Computed values

gaseous GeCl2Br2 (name: dibromodichlorogermane) was studied in ωB97M-V without VV10//ωB97X-D3(BJ) (remark: not checked against measurements), where its mean static electronic polarizability equals 14.9 Å³.
gaseous CF2ClI (name: chlorodifluoroiodomethane) was studied in ωB97M-V without VV10//ωB97X-D3(BJ) (remark: not checked against measurements), where its mean static electronic polarizability equals 9.52 Å³.
gaseous FeF(CO)2 (name: dicarbonylfluoroiron) was studied in ωB97M-V without VV10//ωB97X-D3(BJ) (remark: not checked against measurements; a ground state's spin is unsure), where its mean static electronic polarizability equals 9.52 Å³.
Within ωB97M-V without VV10//ωB97X-D3(BJ), gaseous MoI4 (name: molybdenum tetraiodide) (remark: not checked against measurements) is found to have a mean static electronic polarizability of 29.2 Å³.
gaseous Hf(MeCp)(NMe2)3 (name: tris(dimethylamido)(methylcyclopentadienyl)hafnium) was studied in ωB97M-V without VV10//ωB97X-D3(BJ) (remark: not checked against measurements), where its mean static electronic polarizability equals 31.1 Å³.
gaseous MnCp2 (name: bis(cyclopentadienyl)manganese) was studied in ωB97M-V without VV10//ωB97X-D3(BJ) (remark: not checked against measurements; a ground state's spin is unsure), where its mean static electronic polarizability equals 18.4 Å³.
gaseous BH(OH2) (name: aquahydridoboron) was studied in ωB97M-V without VV10//ωB97X-D3(BJ) (remark: not checked against measurements; a structure keeps a stray imaginary mode), where its mean static electronic polarizability equals 6.27 Å³.
Within ωB97M-V without VV10//ωB97X-D3(BJ), gaseous AlH(OMe) (name: hydrido(methoxo)aluminium) (remark: not checked against measurements) is found to have a mean static electronic polarizability of 8.46 Å³.